First-principles data

mBEEF gives MgSc3Ir2 [#123] (remark: doubtful: it includes the strain energy of another functional's geometry) a formation energy per atom of -0.7 eV atom⁻¹.